Simulation summary

Crystal; Symmetry; Case; Functional; Remark; Result
Mg₃SnSe₄; I4̄2m; (1 0 0) surface, 12.3 Å film; DFT (r2SCAN); -; electron affinity χ 5.26 eV
TiRu₆Al₅; Cmmm; (0 1 0) surface, 6.3 Å film; DFT (r2SCAN); -; "average nearest-neighbour interatomic distance 2.565 angstrom; height difference between the highest and lowest nuclei in the film 4.193 angstrom; minimum atomic pair distance r_min 2.547 angstrom"
Hf6FeIn2; P-62m; Pb substituting for In, 1 in 6; DFT (r2SCAN); doubtful; substitutional energy 0.02 eV
Ti4Ru5Ge; P4/mmm; -; SevenNet-l3i5 (machine-learned potential); -; "Hill shear modulus 65.75 GPa; aggregate Young's modulus Y (VRH) 181.7 GPa; C11 342.4 GPa; C12 210.9 GPa; C13 204.6 GPa; C33 373.7 GPa"
Zr₄NbZn₃; P4/mmm; vanadium atom occupying a Nb lattice site, 1 in 4; DFT (PBEsol); -; "density of states N(E) averaged over approximately E_F ± 0.4 eV 0.856 states/eV per atom; spin polarization P close to the Fermi level -3.07 %; total spin magnetic moment of the cell 0.898 Bohr magnetons; maximum site-projected spin moment 1.152 Bohr magnetons"
CdHg₂Te₃; F222; (1 1 0) surface, 9.0 Å film; hybrid DFT (HSE06); doubtful; WF 4.24 eV
Hf₃ZrS₇Te; Pm; -; DFT (r2SCAN); doubtful: the average over energy may be far from the value at the Fermi level itself, and can even change the other way; density of states N(E) averaged over approximately E_F ± 0.4 eV 0.119 states/eV per atom
Cd6ZnS2Se5; R3m; neutral Cd vacancy (site 5 of 6), 42-atom cell, from the pure elements; SevenNet-0 (machine-learned potential); -; defect formation enthalpy ΔH_f 3.22 eV
MgPd₄Zn₃; P4/mmm; neutral Pd on the Mg site (PdMg), 32-atom cell, from the pure elements; vdW-DF2; doubtful: it includes the strain energy of another functional's geometry; defect formation enthalpy ΔH_f 1.27 eV
Ta5GaB2; Fmmm; -; vdW-DF-cx; -; density of states N(E) averaged over approximately E_F ± 0.4 eV 0.469 states/eV per atom
Ag₃CuCo₂Sn₂; R3̄m; Zn atom occupying a Cu lattice site (ZnCu), 1 in 4; BEEF-vdW; doubtful; "spin polarization P close to the Fermi level -9.14 %; total spin magnetic moment of the cell 0.973 Bohr magnetons; maximum site-projected spin moment 0.173 Bohr magnetons"
YGa₃Al₂; P3̄m1; (112̄0) surface, 11.3 Å film; DFT (PBEsol); -; computed electronic band gap 0.00 eV
Ga₂SSeTe; Cm; (0 1 0) surface, 5.8 Å film; MS1; -; ionisation energy 5.99 eV
Ca₃ZnAl₃Sn₂; P6̄2m; (101̄0) surface, 18.8 Å film; DFT (PBEsol); -; surface energy per unit area 0.86 J/m^2
SrMg2PtSi; I4mm; (100) surface, 6.6 Å film; DFT (r2SCAN); -; surface energy per unit area 1.11 J/m^2
Rb2Ag2HfS4; C222; Sr substituting for Rb, 1 in 8; hybrid DFT (HSE06); -; computed gap between the highest occupied and lowest unoccupied levels 0.000 eV
BaSrMgPd; R3m; neutral H at an interstitial site (Hᵢ), 28-atom cell; DFT (r2SCAN); -; largest displacement magnitude among host-lattice atoms 0.247 angstrom
AgInSe₂O₈; C2/m; -; hybrid DFT (HSE06); -; CBM effective mass 0.42 m0
Heusler FeCo2Ge; Fm-3m; As substituting for Fe, 1 in 8; DFT (r2SCAN); -; "density of states N(E) averaged over approximately E_F ± 0.4 eV 0.270 states/eV per atom; total spin magnetic moment of the cell 45 Bohr magnetons; maximum site-projected spin moment 3.164 Bohr magnetons"
Ta₈Mo; I4/mmm; neutral H at an interstitial site (Hᵢ), 27-atom cell, from the pure elements; DFT (r2SCAN); -; defect formation enthalpy ΔH_f -0.52 eV
In₂Ga₄P₅As; P3m1; Cd atom occupying a Ga lattice site (CdGa) (site 2 of 4), 1 in 16; DFT (r2SCAN); -; "cell parameter a 3.996 angstrom; c-axis lattice parameter 19.66 angstrom; ⟨d⟩ from the doped site to its 4 NNs 2.540 angstrom; atomic volume change ΔΩ/Ω_0 0.805 %"
HfAs; Cmcm; (0 1 0) surface, 9.7 Å film; r²SCAN+SOC; -; WF 4.45 eV
CaBe₂N₂; I4/mcm; P atom occupying a N lattice site (PN), 1 in 16; DFT (r2SCAN); -; "computed largest energy gap near the Fermi level 2.427 eV; computed gap between the highest occupied and lowest unoccupied levels 2.427 eV"
Co₅NiB₂; C2; -; hybrid DFT (HSE06); doubtful: it includes the strain energy of another functional's geometry; E_f -0.13 eV atom⁻¹
VAs₄; C2/c; -; hybrid DFT (HSE06); -; computed electronic band gap 0.00 eV
Ba2MoCrO6; Fm-3m; Nb substituting for Mo, 1 in 4; DFT (r2SCAN); doubtful; "cell parameter a 8.006 angstrom; ⟨d⟩ from the doped site to its 6 NNs 2.000 angstrom; atomic volume change ΔΩ/Ω_0 0.585 %"
NbRu3Ni2Al4; Amm2; (010) surface, 4.2 Å film; HISS; doubtful; density of states N(E) averaged over approximately E_F ± 0.2 eV 0.374 states/eV per atom
HfNbCoSi₂; C2/m; Zn atom occupying a Si lattice site (ZnSi) (next to 3 Co, 4 Hf, 1 Nb and 1 Si), 1 in 12; DFT (r2SCAN); -; substitutional energy 1.90 eV
LiMgH3; R-3; (11-20) surface, 9.9 Å film; LAK; -; electron affinity χ 1.79 eV
Ca₂PF; Pmmn; (0 1 0) surface, 8.5 Å film; DFT (r2SCAN); -; "average nearest-neighbour interatomic distance 2.532 angstrom; height difference between the highest and lowest nuclei in the film 6.530 angstrom; minimum atomic pair distance r_min 2.244 angstrom"
Ca₂MgCoS₄; Pmm2; -; hybrid DFT (HSE06); -; maximum site-projected spin moment 2.551 Bohr magnetons
NbW4S10; Cm; neutral S vacancy (site 6 of 10), 30-atom cell; rVV10; -; density of states N(E) averaged over approximately E_F ± 0.4 eV 0.285 states/eV per atom